We ran DFT-PBEsol on the manganese gallium phosphide Mn3GaP [Pm-3m, cubic] (remark: not the ground state) and found that its magnetic moment per atom is 1.93 μ_B/atom.
When the lithium chromium manganese oxide Li4CrMn3O8 [P-1, triclinic] is calculated with DFT-r2SCAN, the magnetic moment per atom is 0.06 μ_B/atom.